First-principles data

At the r2SCAN+rVV10 level, Ba-doped antipolar orthorhombic Pbca ZrO2 with 3.12% Ba on the cation sites and 1.56% charge-compensating O vacancies on the O sites (clamped to the polar phase's (001) plane at -1% biaxial strain, in its own lowest orientation, one quasi-random Zr31BaO63 cell) (remark: not checked against measurements) shows a smallest of the three pseudocubic lattice parameters of 5.012 angstrom, an intermediate-length cell edge in the pseudocubic setting of 5.139 angstrom and a longest pseudocubic lattice parameter of 5.238 angstrom.